Calculated properties

Compound & Case & Method & Remark & Result \\
\hline
reaction Ru(PhEt)(chd)* → Ru(cyclo[CH2CHCHCHCHCH])(PhEt)* + H* on Ru(0001) precovered with 5.0 O per nm² & 1.59 nm² cell, PhEt: ethylbenzene, chd: 1,3-cyclohexadiene & harmonic transition-state theory on optB88-vdW//rev-vdW-DF2 & the same calculation in rev-vdW-DF2 missed its lab check on clean surfaces' barriers; may be too fast, as any rise to the separated fragments isn't counted & 200 °C forward rate constant, log10(k/s⁻¹) 0.2; 300 °C forward rate constant, log10(k/s⁻¹) 2.5; 400 °C forward rate constant, log10(k/s⁻¹) 4.1 \\
reaction Mo((CH3)3CN)2(N(CH3)2)2* + O* → Mo(CH3C(CH2)(CH3)N)((CH3)3CN)(N(CH3)2)2* + OH* on Mo(110) & - & harmonic transition-state theory on optB88-vdW//rev-vdW-DF2 & the same calculation in rev-vdW-DF2 missed its lab check on barriers & base-10 logarithm of the per-site forward rate constant in s⁻¹ at 200 °C and unit coverages -3.1; base-10 logarithm of the per-site forward rate constant in s⁻¹ at 300 °C and unit coverages -0.3; base-10 logarithm of the per-site forward rate constant in s⁻¹ at 400 °C and unit coverages 1.6; lg(k_rev/s⁻¹) at 300 °C, site-normalised, unit coverages 6.8 \\
reaction Rh(MeCp)(chd)* + O* → Rh(cyclo[C(CH2)CHCHCHCH])(chd)* + OH* on Rh(111) & chd: 1,3-cyclohexadiene & harmonic transition-state theory on r2SCAN+rVV10//rev-vdW-DF2 & the same calculation in rev-vdW-DF2 missed its lab check on barriers; the slab's lower magnetic state isn't used & base-10 logarithm of the per-site forward rate constant in s⁻¹ at 200 °C and unit coverages 2.1; base-10 logarithm of the per-site forward rate constant in s⁻¹ at 300 °C and unit coverages 3.9; base-10 logarithm of the per-site forward rate constant in s⁻¹ at 400 °C and unit coverages 5.2; lg(k_rev/s⁻¹) at 300 °C, site-normalised, unit coverages -14.6 \\
the reaction CH3C(CH)CH3* → CH3C(C)CH3* + H* on Ir(111) & - & harmonic transition-state theory on RPBE//rev-vdW-DF2 & - & 200 °C forward rate constant, log10(k/s⁻¹) 13.0; 300 °C forward rate constant, log10(k/s⁻¹) 13.1; 400 °C forward rate constant, log10(k/s⁻¹) 13.1; lg(k_rev/s⁻¹) at 300 °C, site-normalised, unit coverages 6.2 \\
hydrogen abstraction from NH3* by acac*, yielding NH2* and Hacac*, on Cu(111) & Hacac: acetylacetone (enol), acac: acetylacetonate & harmonic transition-state theory on optB88-vdW//rev-vdW-DF2 & the same calculation in rev-vdW-DF2 missed its lab check on barriers; a lower minimum lies just before the saddle & base-10 logarithm of the per-site forward rate constant in s⁻¹ at 200 °C and unit coverages 4.4; base-10 logarithm of the per-site forward rate constant in s⁻¹ at 300 °C and unit coverages 5.7; base-10 logarithm of the per-site forward rate constant in s⁻¹ at 400 °C and unit coverages 6.6 \\
reaction Mo((CH3)3CNH)((CH3)3CN)(NH)* + H* → Mo((CH3)3CN)(NH)* + (CH3)3CNH2* on Mo/N-terminated β-Mo2N(001) & - & harmonic transition-state theory on RPBE//rev-vdW-DF2 & - & base-10 logarithm of the per-site forward rate constant in s⁻¹ at 200 °C and unit coverages -7.2; base-10 logarithm of the per-site forward rate constant in s⁻¹ at 300 °C and unit coverages -3.6; base-10 logarithm of the per-site forward rate constant in s⁻¹ at 400 °C and unit coverages -1.1 \\
*MoF4 → *MoF3 + *F on t-MoSi2(112) (tetragonal phase, Si-terminated) & - & harmonic transition-state theory on rev-vdW-DF2 & this method missed its lab check on barriers; the saddle is mainly another motion than the bond's breaking & 200 °C forward rate constant, log10(k/s⁻¹) 11.4; 300 °C forward rate constant, log10(k/s⁻¹) 11.6; 400 °C forward rate constant, log10(k/s⁻¹) 11.7; lg(k_rev/s⁻¹) at 300 °C, site-normalised, unit coverages 2.4 \\